crystal	space group	theory	formation energy from the elements [eV atom⁻¹]
Pd2HfO6	Pmn21	r2SCAN meta-GGA	-1.53
TiRuGe	Pnma, orthorhombic	r2SCAN meta-GGA	-0.64